First-principles data

[DFT (r2SCAN)] amorphous InGaZnO4, In atom (bonded to 5 O; 3.31 Å from the defect) at an O vacancy holding one H (charge -1; as H on metal; the missing O was bonded to 1 Ga and 2 Zn; nearest metals Zn at 1.9 Å, Ga at 2.0 Å, Zn at 2.1 Å, Ga at 2.6 Å and Zn at 2.9 Å) (remark: such values missed their lab check, which had only other elements; a learned potential made the glass; metals trap two of the electrons, and in HSE06 such forms are almost never as stable as charge +1; includes a lasting rearrangement of the glass): indium-115 quadrupolar coupling C_Q = -137 MHz, electric-field-gradient (EFG) asymmetry η = 0.55
[LAK on r2SCAN geometries] amorphous oxide with a metal composition of In:Ga:Zn = 3:1:1, In atom (bonded to 7 O; to 6 O without the defect; 3.44 Å from the defect) at interstitial H (charge -1; as H on metal; nearest metals Ga at 1.6 Å, Ga at 2.1 Å, Ga at 3.1 Å, In at 3.2 Å and In at 3.2 Å) (remark: such values missed their lab check, which had only other elements; a learned potential made the glass; usually not the lowest form at this charge): indium-115 quadrupolar coupling C_Q = 214 MHz
[DFT (r2SCAN)] amorphous In-Ga-O with In:Ga = 1:1, In atom (with a share of the trapped electrons; neighbours O at 2.08, 2.10 and 2.10 Å; nearest metal In at 2.83 Å; 3.16 Å from the defect) at an O vacancy holding one H (charge -1; as H on metal; the missing O was bonded to 2 In and 1 Ga; nearest metals Ga at 1.7 Å, In at 2.3 Å, In at 2.4 Å, Ga at 3.1 Å and In at 3.2 Å) (remark: such values missed their lab check, which had only other elements; a learned potential made the glass; metals trap two of the electrons, and in HSE06 such forms are almost never as stable as charge +1): indium-115 quadrupolar coupling C_Q = 324 MHz, electric-field-gradient (EFG) asymmetry η = 0.27
[HSE06 on r2SCAN geometries] amorphous oxide with a metal composition of In:Ga:Zn = 10:1:1, In atom (bonded to 6 O at 2.08 to 2.39 Å), sample 4, generated by quenching, no defect introduced (remark: such values missed their lab check, which had only other elements; a learned potential made the glass): indium-115 quadrupolar coupling C_Q = 292 MHz
[LAK on r2SCAN geometries] amorphous In-Ga-O with In:Ga = 3:1, In atom (bonded to 5 O; 3.88 Å from the defect) at an O vacancy (charge +2; the missing O was bonded to 3 In; nearest metals In at 2.2 Å, In at 2.3 Å, In at 2.3 Å, In at 3.6 Å and In at 3.6 Å) (remark: such values missed their lab check, which had only other elements; a learned potential made the glass): indium-115 quadrupolar coupling C_Q = -308 MHz
[HSE06 on r2SCAN geometries] amorphous oxide with a metal composition of In:Ga:Zn = 4:1:1, In atom (bonded to 5 O at 2.02 to 2.29 Å), sample 1, generated by quenching, no defect introduced (remark: such values missed their lab check, which had only other elements; a learned potential made the glass): indium-115 quadrupolar coupling C_Q = -256 MHz
[DFT (r2SCAN)] amorphous oxide with a metal composition of In:Ga:Zn = 4:2:3, In atom (bonded to 6 O and 1 H; to 6 O without the defect; 2.30 Å from the defect) at an O vacancy holding one H (charge -1; as H on metal; the missing O was bonded to 3 In; nearest metals In at 1.7 Å, In at 2.1 Å, In at 2.3 Å, Ga at 3.0 Å and Zn at 3.1 Å) (remark: such values missed their lab check, which had only other elements; a learned potential made the glass; it may ionize in a larger cell; metals trap two of the electrons, and in HSE06 such forms are almost never as stable as charge +1): indium-115 quadrupolar coupling C_Q = -197 MHz, electric-field-gradient (EFG) asymmetry η = 0.26
[HSE06 on r2SCAN geometries] amorphous In-Ga-Zn oxide (In:Ga:Zn = 1:3:6), In atom (bonded to 4 O; to 5 O without the defect; 3.82 Å from the defect) at an O vacancy holding one H (charge -1; as H on metal; the missing O was bonded to 1 Ga and 2 Zn; nearest metals Ga at 1.5 Å, Zn at 1.7 Å, Zn at 1.8 Å, Zn at 2.7 Å and Ga at 3.3 Å) (remark: such values missed their lab check, which had only other elements; a learned potential made the glass; metals trap two of the electrons, and in HSE06 such forms are almost never as stable as charge +1): indium-115 quadrupolar coupling C_Q = -299 MHz
[r2SCAN with semicore states] amorphous oxide with a metal composition of In:Ga:Zn = 1:1:2, In atom (bonded to 4 O at 2.05 to 2.11 Å), sample 3, generated by quenching, no defect introduced (remark: such values missed their lab check, which had only other elements; a learned potential made the glass): indium-115 quadrupolar coupling C_Q = -168 MHz
[HSE06 on r2SCAN geometries] amorphous In-Ga-O with In:Ga = 2:1, In atom (bonded to 6 O; 3.88 Å from the defect) at an O vacancy holding one H (charge +1; as H on metal; the missing O was bonded to 2 In and 1 Ga; nearest metals In at 2.0 Å, In at 2.1 Å, Ga at 2.8 Å, In at 3.1 Å and Ga at 3.2 Å) (remark: such values missed their lab check, which had only other elements; a learned potential made the glass; includes a lasting rearrangement of the glass): indium-115 quadrupolar coupling C_Q = -390 MHz
[r2SCAN with semicore states] amorphous In-Zn-O with In:Zn = 1:2, In atom (bonded to 6 O at 2.14 to 2.37 Å), sample 2, generated by quenching, no defect introduced (remark: such values missed their lab check, which had only other elements; a learned potential made the glass; the sign means little, as η is near 1): indium-115 quadrupolar coupling C_Q = -178 MHz
[HSE06 on r2SCAN geometries] amorphous In-Zn oxide (In:Zn = 1:3), In atom (bonded to 6 O at 2.07 to 2.25 Å), defect-free, quenched sample 1 (remark: such values missed their lab check, which had only other elements; a learned potential made the glass): indium-115 quadrupolar coupling C_Q = -223 MHz
[DFT (r2SCAN)] amorphous oxide with a metal composition of In:Ga:Zn = 3:2:1, In atom (bonded to 6 O at 2.13 to 2.26 Å), sample 2, generated by quenching, no defect introduced (remark: such values missed their lab check, which had only other elements; a learned potential made the glass): indium-115 quadrupolar coupling C_Q = -65 MHz, electric-field-gradient (EFG) asymmetry η = 0.75
[HSE06 on r2SCAN geometries] amorphous oxide with a metal composition of In:Ga:Zn = 5:1:3, In atom (bonded to 5 O; to 6 O without the defect; 2.62 Å from the defect) at an O vacancy (charge 0; the missing O was bonded to 2 In and 2 Zn; nearest metals In at 1.4 Å, Zn at 1.8 Å, Zn at 2.6 Å, In at 2.6 Å and Zn at 3.1 Å) (remark: such values missed their lab check, which had only other elements; a learned potential made the glass): indium-115 quadrupolar coupling C_Q = 182 MHz
[LAK on r2SCAN geometries] amorphous oxide with a metal composition of In:Ga:Zn = 3:1:2, In atom (bonded to 5 O; 3.65 Å from the defect) at interstitial H (charge -1; as a hydroxyl; nearest metals Ga at 2.4 Å, In at 2.6 Å, In at 2.7 Å, Zn at 3.3 Å and In at 3.6 Å) (remark: such values missed their lab check, which had only other elements; a learned potential made the glass; it may ionize in a larger cell; metals trap two of the electrons, and in HSE06 such forms are almost never as stable as charge +1): indium-115 quadrupolar coupling C_Q = 179 MHz
[LAK on r2SCAN geometries] amorphous In-Zn-O with In:Zn = 1:5, In atom (neighbours O at 2.04, 2.10, 2.17 and 2.33 Å; H at 1.80 and 2.35 Å; nearest metal Zn at 2.98 Å; 1.8 Å from the defect) at an O vacancy holding two H (charge 0; as two H on metals; the missing O was bonded to 3 In; nearest metals In at 2.0 Å, In at 2.3 Å, In at 2.8 Å, Zn at 3.5 Å and Zn at 3.6 Å) (remark: such values missed their lab check, which had only other elements; a learned potential made the glass): indium-115 quadrupolar coupling C_Q = 373 MHz, electric-field-gradient (EFG) asymmetry η = 0.36
[HSE06 on r2SCAN geometries] glassy In2O3, In atom (bonded to 5 O; 3.68 Å from the defect) at interstitial H (charge +1; as a hydroxyl; nearest metals In at 2.7 Å, In at 2.8 Å, In at 3.1 Å, In at 3.2 Å and In at 3.2 Å) (remark: such values missed their lab check, which had only other elements; a learned potential made the glass; includes a lasting rearrangement of the glass): indium-115 quadrupolar coupling C_Q = -209 MHz
[HSE06 on r2SCAN geometries] amorphous In-Zn oxide (In:Zn = 2:1), In atom (bonded to 6 O at 2.09 to 2.51 Å), defect-free, quenched sample 1 (remark: such values missed their lab check, which had only other elements; a learned potential made the glass): indium-115 quadrupolar coupling C_Q = 262 MHz
[DFT (r2SCAN)] amorphous In-Ga-Zn oxide (In:Ga:Zn = 2:1:3), In atom (bonded to 5 O; 3.42 Å from the defect) at an O vacancy holding one H (charge -1; as H on metal; the missing O was bonded to 1 In, 1 Ga and 2 Zn; nearest metals In at 1.9 Å, Ga at 1.9 Å, Zn at 2.4 Å, Zn at 2.4 Å and Zn at 3.4 Å) (remark: such values missed their lab check, which had only other elements; a learned potential made the glass; it may ionize in a larger cell; metals trap two of the electrons, and in HSE06 such forms are almost never as stable as charge +1): indium-115 quadrupolar coupling C_Q = 257 MHz, electric-field-gradient (EFG) asymmetry η = 0.38
[HSE06 on r2SCAN geometries] amorphous oxide with a metal composition of In:Ga:Zn = 2:1:1, In atom (bonded to 6 O; 3.87 Å from the defect) at an O vacancy holding one H (charge -1; as H on metal; the missing O was bonded to 2 In and 1 Ga; nearest metals Ga at 1.5 Å, In at 1.7 Å, In at 2.3 Å, Ga at 3.8 Å and In at 3.9 Å) (remark: such values missed their lab check, which had only other elements; a learned potential made the glass; metals trap two of the electrons, and in HSE06 such forms are almost never as stable as charge +1): indium-115 quadrupolar coupling C_Q = 146 MHz
[LAK on r2SCAN geometries] amorphous In-Zn oxide (In:Zn = 5:1), In atom (bonded to 5 O; 3.23 Å from the defect) at an O vacancy holding two H (charge +2; as one H on metal and a hydroxyl; the missing O was bonded to 3 In; nearest metals In at 2.1 Å, In at 2.1 Å, In at 2.3 Å, In at 3.4 Å and In at 3.6 Å) (remark: such values missed their lab check, which had only other elements; a learned potential made the glass; includes a lasting rearrangement of the glass): indium-115 quadrupolar coupling C_Q = 152 MHz
[DFT (r2SCAN)] amorphous oxide with a metal composition of In:Ga:Zn = 2:2:1, In atom (bonded to 5 O at 2.10 to 2.23 Å), sample 5, generated by quenching, no defect introduced (remark: such values missed their lab check, which had only other elements; a learned potential made the glass; the sign means little, as η is near 1): indium-115 quadrupolar coupling C_Q = -189 MHz, electric-field-gradient (EFG) asymmetry η = 0.91
[DFT (r2SCAN)] amorphous In-Ga-Zn oxide (In:Ga:Zn = 1:3:2), In atom (bonded to 5 O; 3.57 Å from the defect) at an O vacancy holding one H (charge -1; as H on metal; the missing O was bonded to 2 Ga and 1 Zn; nearest metals Zn at 1.9 Å, Ga at 2.0 Å, Ga at 2.7 Å, Ga at 3.2 Å and In at 3.4 Å) (remark: such values missed their lab check, which had only other elements; a learned potential made the glass; metals trap two of the electrons, and in HSE06 such forms are almost never as stable as charge +1): indium-115 quadrupolar coupling C_Q = 179 MHz, electric-field-gradient (EFG) asymmetry η = 0.85
[HSE06 on r2SCAN geometries] amorphous In-Zn oxide (In:Zn = 1:1), In atom (bonded to 5 O at 2.04 to 2.33 Å), defect-free, quenched sample 2 (remark: such values missed their lab check, which had only other elements; a learned potential made the glass; the sign means little, as η is near 1): indium-115 quadrupolar coupling C_Q = -290 MHz
[HSE06 on r2SCAN geometries] amorphous In-Ga-Zn oxide (In:Ga:Zn = 2:1:2), In atom (bonded to 6 O at 2.10 to 2.60 Å), defect-free, quenched sample 2 (remark: such values missed their lab check, which had only other elements; a learned potential made the glass; the sign means little, as η is near 1): indium-115 quadrupolar coupling C_Q = 200 MHz